DFT results

With PBEsol + SOC, we obtain for BaCa2Ag2Sn2 (R-3m) a (1/ρ)(dρ/dT) at 300 K of 0.35 % per K, a ρ(77 K) of 12 micro-ohm cm, a resistivity of a 8 nm nanowire along the most favorable of the three axes at 300 K of 140 micro-ohm cm, a current-weighted MFP at 300 K of 14 nm, a Drude scattering time τ at 300 K of 32 fs and an electronic thermal conductivity κ_e at 300 K estimated using the Wiedemann-Franz law of 12 W m⁻¹ K⁻¹.